PBEsol ΔSCF on r2SCAN+rVV10 geometries predicts that an F atom (in CF2O; bonded to C; one of 2 alike) of reacted COF2 (turned into CHF2O2 (with OH from the slab, on Si)) on low-cristobalite SiO2 (101) facet terminated by single silanols at 4.9/nm² (adsorbate coverage of 0.61 per nm²) (remark: not checked against measurements; other products may be lower) has a core-level F 1s binding-energy shift (relative to F bonded to C in gaseous COF2) of -2.57 eV. r2SCAN ΔSCF predicts that a nearest-neighbor F_O–Ge_Al pair in alpha-aluminium oxide [R-3c, #167] (charge 0, atom: F with 3 Al at 1.79 to 2.08 Å, 1 O at 2.26 Å and 1 Ge at 2.33 Å, part of the defect) (remark: such values missed their lab check, which had only other elements) has a core-level F 1s binding-energy shift (relative to F on O's site at charge +1) of -1.33 eV, an initial-state part of the F 1s shift (relative to F on O's site at charge +1) of -1.33 eV and a final-state (screening) part of the F 1s shift (relative to F on O's site at charge +1) of 0.00 eV.